Computed values

Crystal & Space group & System & Functional & Electron affinity (EA) [eV] \\
\hline
GeSiO4 & Cmmm & (100) surface, 12.3 Å film & DFT-PBE & 5.60 \\
(0001)-oriented corundum-type lutetium sulfide surface & - & 6.0-Å-thick slab & AM05 & 2.45 \\
(100)-oriented HInO$_2$ surface & Pmn2$_1$ & 4.9-Å-thick slab & AM05 & 4.48 \\
(10$\bar{1}$0)-oriented ZnMg$_2$O$_3$ surface & P$\bar{3}$m1 & 7.8-Å-thick slab & DFT-PBEsol & 3.95 \\